First-principles data

Calculations on a sheet of Ac2SiBr2 in P-3m1 (3 layers) with HISS yield a calculated band gap of 1.0 eV.
Calculations on a (1 1 0)-oriented MgLa$_2$Zn surface in Fm$\bar{3}$m (8.0 Å film) with HSE yield a calculated band gap of 0.0 eV.
Calculations on a (1 1 0)-oriented Zr$_2$Ni$_2$GeSb surface in I$\bar{4}$2d (4.2 Å film) with HSE yield a calculated band gap of 0.0 eV.
With SOGGA, we obtain for a (0 0 1)-oriented NiBi$_2$O$_6$ surface in P4$_2$/mnm (9.8 Å film) a calculated band gap of 0.0 eV.
Calculations on the (010) surface of In2Al3As5 in Cm (6.2 Å film) with r²SCAN yield a calculated band gap of 0.7 eV.
Calculations on the (100) surface of La4Sn2O in I4/mmm (12.1 Å film) with rev-vdW-DF2 yield a calculated band gap of 0.0 eV.
With HISS, we obtain for RbSbF3Br in P-1 a calculated band gap of 5.2 eV.
Calculations on a (0001)-oriented CrPd$_3$Cu$_3$ surface in P6$_3$/m (4.4 Å film) with HSE (remark: not the ground state) yield a calculated band gap of 0.0 eV.
Calculations on the (11-20) surface of NaLiZnTe2 in P3m1 (13.3 Å film) with r2SCAN+SOC yield a calculated band gap of 1.9 eV.
With HSE, we obtain for the (100) surface of Mg2LaPd in Cmcm (10.7 Å film) a calculated band gap of 0.0 eV.
With HSE, we obtain for a (1 0 0)-oriented BaZrIr surface in P4/nmm (14.0 Å film) a calculated band gap of 0.0 eV.
Calculations on a (0 0 1)-oriented potassium trichloride surface in P$\bar{1}$ (22.8 Å film) with HSEsol yield a calculated band gap of 3.7 eV.
With HSE, we obtain for Sc$_4$Rh$_8$Zn$_2$InGe in C2/m a calculated band gap of 0.0 eV.
Calculations on a (1 1 0)-oriented AcOH surface in F$\bar{4}$3m (10.3 Å film) with HSE yield a calculated band gap of 3.9 eV.
With HSEsol, we obtain for V4Pd in Fmmm a calculated band gap of 0.0 eV.
With HSE, we obtain for a (10$\bar{1}$0)-oriented ditantalum carbide surface in P$\bar{3}$1m (7.8 Å film) a calculated band gap of 0.0 eV. Measurements on bulk Ta2C (hexagonal) find a band gap of 0 eV (metallic, no gap).